[r2SCAN] La12AlGe5 (space group Immm): average volume per atom = 31 Å^3/atom
[r2SCAN] AuCu2Rh (space group #123): average volume per atom = 14 Å^3/atom
[r2SCAN] PtMoNb6 (space group #139): average volume per atom = 17 Å^3/atom
[r2SCAN] Cu3RhNi (space group #9): average volume per atom = 12 Å^3/atom